DFT results

- Sn₂Ge₂S₃Se₅ [P3m1], neutral S-on-Sn antisite (S_Sn) (next to 3 S and 3 Se), 36-atom cell: TASK theoretical occupied-unoccupied gap 0.138 eV
- copper gallium germanide CuGaGe [F4̄3m], (110)-oriented surface, 4.1 Å film: DFT-PBEsol electron work function 4.52 eV